{"compound": "α-LiFeO2-type lithium indium oxide", "system": "pressurized to 20 GPa", "method": "DFT (PBEsol)", "remark": "without LO-TO splitting", "highest phonon wavenumber at q = 0 (without LO–TO splitting) [cm⁻¹]": 622}
{"compound": "Hf4Al2CO", "space_group": "P-3m1", "method": "DFT (PBEsol)", "ΔH_f [eV/atom]": -1.05}